DFT results

We ran r2SCAN+rVV10 shifted to the HSE06 gap on Ra2NCl (space group R-3m) and found that its calculated absorption onset relative to the band gap is 0.93 eV, its E_onset (direct absorption, α = 10/μm) is 3.00 eV, its direct-transition absorption coefficient α(589 nm) is 0.26 per μm and its ideal solar conversion efficiency of a 0.5 micron thick PV cell without phonon-assisted absorption is 10.8 %.
We ran r2SCAN+rVV10 shifted to the HSE06 gap on KOsCl6 (space group R-3) and found that its calculated absorption onset relative to the band gap is 0.07 eV, its E_onset (direct absorption, α = 10/μm) is 2.30 eV, its direct-transition absorption coefficient α(589 nm) is 0.00 per μm and its ideal solar conversion efficiency of a 0.5 micron thick PV cell without phonon-assisted absorption is 17.4 %.